{"compound": "corundum-type V2O3", "space_group": "R-3c", "experimental value": "formation enthalpy = -1218.8 kJ/mol, or -2.5264 eV/atom (hexagonal, 298 K)", "method": "GGA-PBEsol", "remark": "doubtful", "enthalpy of formation [eV per atom]": -2.40}
{"compound": "Ag2SbAsSe4", "space_group": "Imma", "method": "DFT-LDA", "remark": "doubtful: it includes the strain energy of another functional's geometry", "enthalpy of formation [eV per atom]": -0.06}
{"compound": "Pd12In3Sn", "space_group": "P4/mmm", "method": "GGA-PBEsol", "enthalpy of formation [eV per atom]": -0.47}
{"compound": "PdNi2", "space_group": "P-3m1", "method": "GGA-PBEsol", "enthalpy of formation [eV per atom]": 0.08}
{"compound": "ScHf3C2Te2", "space_group": "P-3m1", "system": "P-3m1 chemical order, 17% hetero-pairs", "method": "GGA-PBEsol", "enthalpy of formation [eV per atom]": -0.94}
{"compound": "BaCuSO", "space_group": "Pmmm", "method": "AM05", "enthalpy of formation [eV per atom]": -1.17}
{"compound": "Sb2B3N5", "space_group": "I-4m2", "method": "AM05", "remark": "doubtful: it includes the strain energy of another functional's geometry", "enthalpy of formation [eV per atom]": -0.15}
{"compound": "Ga2Al3N3P2", "space_group": "R3m", "method": "GGA-PBEsol", "enthalpy of formation [eV per atom]": -0.61}